Mo3B2 (P4/mbm) was studied in r2SCAN-L, where its density of states N(E) averaged over approximately EF ± 0.4 eV equals 0.516 states/eV per atom.
The (100) face of B5As3Sb2 (C2) (15.7 Å slab) was studied in GGA-PBEsol, where its electron affinity χ equals 4.9 eV.
Pb2CdS3 (Cmcm) was studied in GGA-PBEsol, where its me* equals 0.69 m0.
FeCo3Pd2 (P-3m1) was studied in GGA-PBEsol, where its B0 equals 211 GPa.
Within DFT-LDA, a neutral potassium vacancy (site 1 of 2) in K2NaSbCl6 (R3) (30-atom simulation cell) is found to have a net spin magnetic moment per cell of 1 μ_B and a largest local spin magnetic moment μ_spin of 0.223 μ_B.
FeBi2HfO6 (P2_1/c) was studied in r2SCAN+rVV10, where its largest local spin magnetic moment μ_spin equals 3.537 μ_B.
Within rev-vdW-DF2, Ga2Te4S (C2/m) is found to have a B0 of 22 GPa.
Within r²SCAN, a neutral zirconium vacancy in HfZrBi (I4mm) (27-atom simulation cell) is found to have a mean outward relaxation of the nearest neighbours around the defect of -0.030 Å and a maximum atomic displacement in the host lattice of 0.077 Å.
Within AM05, a zinc dopant on a silver site in PdAg3 (P6_3/mmc) (substitution level 1/18) is found to have a density of states N(E) averaged over approximately EF ± 0.4 eV of 0.263 states/eV per atom.
Within r²SCAN, Co substituting for Cu in Pt3Cu2Al10 (I4/mmm) (1 in 4) is found to have a length of lattice vector a of 4.119 Å, a c-axis lattice parameter of 29.25 Å, a ⟨dNN⟩ (dopant site, 8-fold coordination) of 2.425 Å and a change in average atomic volume of -0.539 %.
A neutral gold vacancy (site 3 of 3) in Ba2MgAu4Zn3 (P-4m2) (30-atom simulation cell) was studied in r²SCAN, where its density of states N(E) averaged over approximately EF ± 0.4 eV equals 0.483 states/eV per atom.
Within GGA-PBEsol, La2Pd4As3Te (C222) is found to have a density of states N(E) averaged over approximately EF ± 0.4 eV of 0.464 states/eV per atom.
The (100) face of LaZr2Ga2 (I4/mmm) (6.4 Å slab) was studied in r²SCAN, where its density of states N(E) averaged over approximately EF ± 0.2 eV equals 1.136 states/eV per atom.
A magnesium dopant on a gallium site (next to 3 As and 1 P) in Ga2AlPAs2 (C2) (substitution level 1/12) was studied in GGA-PBEsol, where its substitutional energy equals 0.6 eV.
A selenium dopant on a bismuth site in Ca4Bi2O (I4/mmm) (substitution level 1/10) was studied in r²SCAN (remark: doubtful), where its substitutional energy equals -0.7 eV.
Within GGA-PBEsol, a cadmium dopant on a zinc site in Cu9Zn2Ge (P4/mmm) (substitution level 1/8) is found to have a density of states N(E) averaged over approximately EF ± 0.4 eV of 0.293 states/eV per atom.
Ir substituting for Pt in Ca2PtSi (R3m) (1 in 7) was studied in HSE, where its substitutional energy equals 0.7 eV.
Within LDA (VWN), a two-dimensional crystal of CdI2-type vanadium dibromide (P-3m1) (1 layer thick) (remark: not the ground state) is found to have a calculated energy band gap of 0.8 eV.
Within HSE12s, the (001) surface of BaCu2Se2 (Pnma) (21.3 Å film) is found to have an electron affinity χ of 1.9 eV.
Within SOGGA, the (110) face of Cu2HfS3 (C2/m) (10.8 Å slab) is found to have an E_vac − E_VBM of 5.4 eV.
In the lab, ZnSnO3 (R3c) shows a band gap of 3.4 eV. LiNbO3-type ZnSnO3 (R3c) was studied in HSE, where its calculated maximum bandgap in the neighbourhood of the Fermi energy equals 3.196 eV and its calculated electronic gap between occupied and empty levels equals 3.196 eV.
The (10-11) face of Ta5Nb2Co6 (R-3m) (8.4 Å slab) was studied in r²SCAN, where its nearest-neighbor distance averaged over all atoms equals 2.494 Å, its film thickness (nucleus to nucleus) equals 7.609 Å and its shortest interatomic distance equals 2.368 Å.
Within HSE, the (110) face of Pt5Al (P4/mmm) (9.8 Å slab) is found to have an electron work function of 5.3 eV.
Within r2SCAN+rVV10, a neutral Mo vacancy (next to 4 S and 2 Se) in WMo3S3Se5 (Cm) (24-atom cell, from the pure elements) (remark: doubtful: it includes the strain energy of another functional's geometry) is found to have a formation energy of 5.8 eV.
The (11-20) face of SrPtGa (P-6m2) (6.5 Å slab) was studied in HSE, where its calculated energy band gap equals 0.0 eV.
Within TM, KRhTe2 (P-3m1) is found to have a me* of 0.27 m0.
The (11-20) face of MgHfAs2 (R-3m) (9.5 Å slab) was studied in r²SCAN, where its electron work function equals 4.5 eV.
The (100) surface of Ag4Cu3 (I4mm) (5.6 Å film) was studied in DFT-LDA (remark: doubtful: the cells may differ in a second way, such as a distortion that only some of them made, so their differences needn't come from the stated change), where its density of states N(E) averaged over approximately EF ± 0.2 eV equals 0.295 states/eV per atom.
Within PET-MAD-S 1.6 (machine-learned potential), the (100) face of AgCd2AlS4 (I-42m) (14.3 Å slab) is found to have a surface energy γ of 0.7 J m⁻².
A neutral fluorine vacancy in NaSrVF6 (P312) (27-atom simulation cell) was studied in r²SCAN, where its maximum atomic displacement in the host lattice equals 0.394 Å.
The (10-11) face of MgZn2N2 (P-3m1) (7.7 Å slab) was studied in optPBE-vdW (remark: doubtful: it includes the strain energy of another functional's geometry), where its surface energy γ equals 1.1 J m⁻².
Within HSE12s, the (010) surface of BeZnS2 (Pmn21) (14.5 Å film) (remark: doubtful: it includes the strain energy of another functional's geometry) is found to have a surface energy γ of 0.6 J m⁻².